{"compound": "GaPt7", "space_group": "Fm-3m", "method": "DFT-PBEsol", "E_f [eV atom⁻¹]": -0.22}
{"compound": "SnSSe", "system": "2D sheet, ε_biax = -1.6% in plane", "method": "DFT-PBE", "effective mass of electrons [m_0]": 0.34}
{"compound": "GeSi3O8", "space_group": "C2", "system": "+1% biaxial strain in the (001) plane", "method": "DFT-PBEsol", "theoretical minimum direct energy gap [eV]": 4.580}
{"compound": "BaCaGa2Bi2", "space_group": "P2/m", "system": "-1.2% uniaxial strain along [100]", "method": "PET-MAD-S 1.6 (machine-learned potential)", "volume [A^3/atom]": 31.2}
{"compound": "Na2TiMoO6", "space_group": "R3", "system": "+3% biaxial strain in the (0001) plane, other dimensions held", "method": "DFT (LDA)", "remark": "doubtful", "reciprocal of the direction-averaged inverse hole effective mass [m_0]": 2.132}
{"compound": "ordered Ba0.5Sr0.5Hf0.5Ti0.5O3", "space_group": "Cm", "system": "uniaxially strained by +1% along [001]", "method": "DFT-r2SCAN", "effective mass of electrons [m_0]": 0.72}
{"compound": "ordered TiSTe0.75Se0.25", "system": "2D sheet", "method": "DFT-PBEsol", "remark": "doubtful", "E_vac − EF [eV]": 4.83}
{"compound": "BiInGa2O6", "space_group": "P-3m1", "method": "LAK", "remark": "doubtful: it includes the strain energy of another functional's geometry", "E_f [eV atom⁻¹]": -1.85}